Simulation summary

According to r²SCAN, polar orthorhombic (Pca21) ZrO2 with Y on 6.25% of the cation sites and compensating vacancies on 1.56% of the O sites (biaxially strained (+1%) (111) film, one Zr30Y2O63 special quasi-random supercell, monodomain state, direction 1 the long axis and direction 3 the polar axis, with P measured from fluorite) (remark: not checked against measurements) has an elastic constant C44 of 76 GPa, an elastic constant C55 of 61 GPa and an elastic constant C66 of 97 GPa.
According to harmonic transition-state theory on optB88-vdW//rev-vdW-DF2, the reaction CH3NHCCH2* → CH2CNHCH2* + H* on Ni(111) (remark: the same calculation in rev-vdW-DF2 missed its lab check on barriers) has a log10 of the forward rate constant in s⁻¹ (200 °C) of 4.4, a log10 of the forward rate constant in s⁻¹ (300 °C) of 5.9, a log10 of the forward rate constant in s⁻¹ (400 °C) of 6.9 and a log10 of the backward rate constant in s⁻¹ (300 °C, per site at unit coverages) of 5.9.
According to r2SCAN+rVV10, a single gold adatom at the B-type step edge, with its triangular microfacet, on copper (111) has an energy at the step's foot relative to the terrace of -0.701 eV.
At the rev-vdW-DF2 level, the reaction CH2NH* → CH2* + NH* on Si-terminated tetragonal MoSi2(112) (remark: the surface itself rearranges) shows a C-N distance in the transition state (breaking bond) of 2.31 Å, a magnitude of the transition state's imaginary frequency (rigid slab) of 298 cm-1, a net Bader charge on the adsorbate in the transition state of -1.94 e and a zero-point correction to the forward barrier of -0.11 eV.
At the HSE06 on r2SCAN+rVV10 geometries level, a bilayer of H-WSTe (S-W-Te from the bottom) on WSe2 in AbA BcB stacking (sites lettered from the bottom, anions in capitals, strained to a common lattice) (remark: not checked against measurements) shows a valence band maximum relative to the vacuum above (at Γ) of -3.928 eV, a share of the valence band maximum on layer 1 from the bottom of 59 %, a share of the valence band maximum on layer 2 from the bottom of 41 %, a conduction band minimum relative to the vacuum above (at 0.56 of the way from Γ to K) of -2.849 eV, a share of the conduction band minimum on layer 1 from the bottom of 3 % and a share of the conduction band minimum on layer 2 from the bottom of 97 %.
At the r2SCAN+rVV10 level, AlEt3 adsorbed on bare Cu2O(111) (intact molecule, surface coverage 0.81 nm^-2) (remark: not checked against measurements; distant slab atoms move, so it may depend on the cell's size; counts from the monomer, though the vapour can be largely dimers; the surface is metastable, as it has a lower form; at best metastable, as a reacted form is lower in r2SCAN+rVV10) shows an adsorption energy (negative if bound) of -2.97 eV.
At the HSE06-D3(BJ)//r2SCAN+rVV10 level, the reaction O-H* + Hf(MeCp)2Me(OMe) → O-Hf(MeCp)2(OMe)* + CH4 (Hf(MeCp)2Me(OMe) = methoxo(methyl)bis(methylcyclopentadienyl)hafnium) at a full inhibitor layer of bis(dimethylamino)dimethylsilane (bound by SiMe2(NMe2)2 + H* → SiC4H12N* + C2H7N; 2.1 per nm²), less one molecule per cell, on OH-terminated amorphous SiO2 (4.1 OH nm⁻²) (supercell area of 1.45 nm²) (remark: not checked against measurements; one patch of a glass that a learned potential made; the reference layer relaxed to a lower form; the slab has a lower form) shows a transition-state energy (relative to the separated reactants) of 0.15 eV, an activation barrier (from the adsorbed state) of 1.17 eV, a shift of the transition-state energy by the inhibitor (inhibited less uninhibited surface, each at its best site) of 0.95 eV, a reaction energy (from the separated reactants to the adsorbed products) of -2.30 eV and a reaction energy (from the separated reactants to the separated products) of -2.15 eV.
At the r2SCAN + spin-orbit coupling + Boltzmann transport level, L12 TiIr3 (#221) (remark: the same calculation in r2SCAN missed its lab check) shows a phonon-limited resistivity at 295 K of 14.1 μΩ cm, a phonon-limited resistivity at 373 K of 18.1 μΩ cm and a phonon-limited resistivity at 673 K of 33.0 μΩ cm.
According to HSE06 on r2SCAN geometries, an O atom (bonded to 1 In, 1 Ga and 1 Zn; 3.47 Å from the defect) at interstitial H (charge -1; as a hydroxyl; nearest metals Ga at 2.4 Å, Ga at 2.5 Å, Zn at 2.5 Å, Ga at 2.6 Å and In at 2.7 Å) in amorphous InGaZnO4 (cooled at 3 K/ps) (remark: such values missed their lab check; a learned potential made the glass; metals trap two of the electrons, and in HSE06 such forms are almost never as stable as charge +1; includes a lasting rearrangement of the glass) has a quadrupole coupling C_Q of ¹⁷O of -4.81 MHz.
According to rev-vdW-DF2, Ru(dmpd)2 adsorbed on Ru(10-15) (dmpd: 2,4-dimethylpentadienyl) (remark: some starts fell apart, so it may be short-lived) has a shortest bond from adsorbate Ru to surface Ru of 2.56 Å, a shortest bond from adsorbate C to surface Ru of 2.14 Å, a shortest bond from adsorbate H to surface Ru of 1.83 Å, a longest Ru-C bond length within the adsorbate of 2.49 Å, a longest C-H bond length within the adsorbate of 1.18 Å and a longest C-C bond length within the adsorbate of 1.52 Å.
According to ωB97X-D3(BJ), gaseous GeFCl2⁻ (singlet, anion of: dichlorofluorogermyl radical) has a zero-point energy of 0.106 eV.
At the optB88-vdW//r2SCAN+rVV10 level, the reaction WCl5 → WCl4* + Cl* at a full inhibitor layer of acetic acid (bound by AcOH → C2H3O2* + ½ H2; 5.6 per nm²) on clean TiN (100) facet (supercell area of 1.78 nm²) (remark: not checked against measurements; a product has no bond to the surface, and might desorb) shows a reaction energy (from the separated reactants to the adsorbed products) of 1.23 eV.
At the r²SCAN level, the recoil ejection of AlF from the surface of fluorinated α-Al2O3(0001), with 5.1 terminal F and 5.1 bridging F per nm² (kick along the outward normal to the group AlF as a whole, which has 2 Al-O and 1 Al-F bonds to the surface and whose Al lies 1.61 Å below the highest atom, 1.37 nm² cell at 0 K) (remark: not checked against measurements) shows a frozen-atom removal energy (to take neutral AlF far away with every atom frozen) of 10.71 eV.
According to RPBE-D3//r2SCAN+rVV10, Si(100)-(2×1) with one NH2 and one H on each dimer (NH2 all on the same side of the row) and adsorbed CHF3 (intact molecule, surface coverage 0.85 nm^-2) (remark: not checked against measurements) has an adsorption energy (negative if bound) of -0.24 eV.
According to r2SCAN+rVV10, the fcc Al(111) / one sheet of graphene / fcc Al(111) junction (listed from the bottom up, matched at 3:4:3 surface cells, strained by up to 0.2%, each crystal's close-packed rows turned from the last one's by 30° then 30°, the two leads twinned, taking the sheet's zigzag rows) (remark: an idealized interface) has an interlayer spacing (between the lower Al and the graphene) of 3.69 Å and a shortest Al-C distance (between the lower Al and the graphene) of 3.70 Å.
According to r²SCAN, an O atom (bonded to 2 In and 1 Ga at 1.84 to 2.11 Å) in amorphous In-Ga oxide (In:Ga = 1:5) (defect-free, quenched sample 1) (remark: such values missed their lab check; a learned potential made the glass) has a quadrupole coupling C_Q of ¹⁷O of 5.76 MHz and a field-gradient asymmetry η of 0.55.
According to r²SCAN, Cu substituting for Al at the coincidence interface of Al-terminated θ-CuAl2(001) with Ti(0001) (substituting for Al 1.1 Å from the interface plane, one antisite atom per 1.08 nm², matched at 3:15 surface cells, rotated by 15°, Ti strained by 0.1% and -3.6%) (remark: not checked against measurements; an idealized interface, with no sites tried inside the Ti; the partner has distorted; may not be fully relaxed; the host has moments that may be an artifact; the interface was relaxed in a higher electronic state) has a segregation energy from a substitutional site in bulk CuAl2 (negative if bound) of -0.43 eV.
According to r2SCAN+rVV10, polar orthorhombic (Pca21) ZrO2 with Ca on 3.12% of the cation sites and compensating vacancies on 1.56% of the O sites ((111)-oriented film at 0% epitaxial strain, biaxial, one Zr31CaO63 special quasirandom structure, uniform switching through the t-phase) (remark: not checked against measurements) has a switching barrier of 32.5 meV per formula unit, an energy of the reversed state relative to the start, with the dopants left in place of 14.3 meV per formula unit, a spontaneous polarization (half the charge switched along c) of 48.5 μC/cm² and a spontaneous polarization (normal to the film) of 28.3 μC/cm².
According to RPBE//rev-vdW-DF2, CH2CNCH* → CH2CNC* + H* on Ir(111) has an activation barrier from the adsorbed reactant of 0.80 eV.
At the transition-state theory on rev-vdW-DF2//r2SCAN+rVV10 level, the reaction SiHCl3(g) → SiHCl2* + Cl* (dissociative adsorption; SiHCl2 goes to the As atom and Cl to the Si atom) at the two atoms of one dimer (bare Si and bare As) on otherwise H-saturated Si(001)(2×1) (surface supercell of 2.36 nm²) (remark: r2SCAN+rVV10 missed its lab check on barriers) shows a log10 of the rate constant of crossing the barrier in s⁻¹ (from the adsorbed state, 800 °C) of 8.1.
According to r²SCAN, Ag at a Σ = 5 (001) twist boundary in bcc Mo (A = 0.99 nm² per solute) (remark: only its sign was checked against measurements) has a Rice-Wang change in the work of separation per solute atom (negative if embrittling) (solute at its most stable site on either fracture surface) of -1.59 eV and a change in the work of separation per area (solute at its most stable site on either fracture surface) of -0.26 J/m².
At the harmonic transition-state theory on r2SCAN+rVV10//rev-vdW-DF2 level, the reaction CCN* → C2* + N* on Si-terminated NbSi2(10-12) (remark: the same calculation in rev-vdW-DF2 missed its lab check on barriers; the surface itself rearranges) shows a log10 of the forward rate constant in s⁻¹ (200 °C) of 1.2, a log10 of the forward rate constant in s⁻¹ (300 °C) of 3.4, a log10 of the forward rate constant in s⁻¹ (400 °C) of 4.9 and a log10 of the backward rate constant in s⁻¹ (300 °C, per site at unit coverages) of 1.5.
According to PBEsol on r2SCAN+rVV10 geometries, a free-standing wurtzite (P6_3mc) ZnO(11-20) slab with 10 cation layers (with 1 × (3 O → 2 N) substitution on each surface per 29 Å² cell) (remark: not checked against measurements) has a surface energy (mean of both faces, relative to the crystal and free NH3 and H2O at 0 K) of 3.22 J/m2, an energy relative to the bulk wurtzite (P63mc) phase and free NH3 and H2O at 0 K of 585.6 meV per cation, an energy change from the bare film (per 3 O replaced by 2 N, taking up NH3 and giving off H2O, negative if favorable) of 3.955 eV and a magnitude of the difference between its faces' vacuum levels of 0.01 eV.
At the transition-state theory on r2SCAN+rVV10 level, the etch step (*Ge)2(*GeH)Si(OH) + HF(g) + HF(g) → (*Ge)2(*GeH)SiF + HF(g) + H2O(g) (HF replacing OH, with a second HF as the proton's relay) on Si0.5Ge0.5(100) with each Si–Ge dimer capped by OH at Si and H at Ge, alternating sides along the row (Si site with initial bond lengths Si-O 1.66 Å and Si-Ge 2.39, 2.39, 2.46 Å, breaking the 1.66 Å bond, 1.22 nm² cell) (remark: this method missed its lab check on barriers; one random arrangement of the alloy) shows a log10 of the rate constant of crossing the barrier in s⁻¹ (from the adsorbed state, 25 °C) of -0.6, a log10 of the rate constant of crossing the barrier in s⁻¹ (from the adsorbed state, 250 °C) of 4.6 and a log10 of the rate constant of crossing the barrier in s⁻¹ (from the adsorbed state, 600 °C) of 7.4.